Computed values

Formula  Space group  Theory  Result
SrCdSn2O6  P-1  HSE06  calculated Eg^dir 3.35 eV; theoretical density 6.41 g cm⁻³
Pd2Cu3  C2/m  phonons alone in r2SCAN, at 300 K  electronic mean free path ℓ at room temperature 42.8 nm